Y₂CuGa₈ (space group P4/mmm); DFT (r2SCAN); density 6.580 g/cm³; mean distance to the nearest neighbour 2.756 Å; lattice constant a 4.300 Å; lattice constant c 10.90 Å; mean distance from the Y site to its 13 nearest neighbours 3.032 Å
InGaNSb (space group Pmm2); DFT (PBE); density 6.102 g/cm³; mean distance to the nearest neighbour 2.241 Å; lattice constant a 3.300 Å; lattice constant b 4.299 Å; lattice constant c 6.145 Å; mean distance from the N site to its 4 nearest neighbours 2.143 Å
ordered ZnS₀.₅Se₀.₅ (space group R3̄m); DFT (PBE); density 5.578 g/cm³; mean distance to the nearest neighbour 2.599 Å; lattice constant a 3.695 Å; lattice constant c 18.27 Å; mean distance from the Zn site to its 6 nearest neighbours 2.621 Å
TiCoAl₂ (space group Fm3̄m); DFT (PBE); density 4.795 g/cm³; mean distance to the nearest neighbour 2.625 Å; lattice constant a 6.061 Å; mean distance from the Co site to its 8 nearest neighbours 2.625 Å
Pb2BiNbO6 (space group Amm2); DFT (r2SCAN); density 7.934 g/cm³; mean distance to the nearest neighbour 2.064 Å; lattice constant a 8.036 Å; lattice constant b 6.399 Å; lattice constant c 6.613 Å; mean distance from the Pb site to its 5 nearest neighbours 2.571 Å
titanium dioxide (space group C2/c); DFT (PBEsol); density 2.703 g/cm³; mean distance to the nearest neighbour 1.805 Å; lattice constant a 8.025 Å; lattice constant b 13.99 Å; lattice constant c 8.000 Å; β of the conventional cell 119.1 °; vs observed: TiO2 (rutile, P42/mnm): density 4260 kg/m³ (298 K)
CdAl (space group Fd3̄m); DFT (PBEsol); density 5.855 g/cm³; mean distance to the nearest neighbour 2.950 Å; lattice constant a 6.813 Å; mean distance from the Cd site to its 8 nearest neighbours 2.950 Å
Li₂VCoS₄ (space group C2/m); DFT (PBEsol); density 3.621 g/cm³; mean distance to the nearest neighbour 2.343 Å; lattice constant a 13.05 Å; lattice constant b 3.358 Å; lattice constant c 5.909 Å; β of the conventional cell 116.8 °